Calculated properties

crystal  space group  theory  result
silver subfluoride (Ag2F)  -  r²SCAN+rVV10  magnetization M 0.00 μB/atom
aluminum telluride Al2Te5  #12  HSE06 hybrid DFT  theoretical minimum vertical gap between the valence and conduction bands 1.85 eV
yttrium zinc germanide YZnGe  #187  r2SCAN meta-GGA  calculated density 6.20 g/cc; decomposition energy (negative if stable) 27 meV atom⁻¹; DOS at E_F 0.38 per eV per atom
Zr6CoSn2 intermetallic  #189  r2SCAN meta-GGA  mean atomic volume 21.4 Å³/atom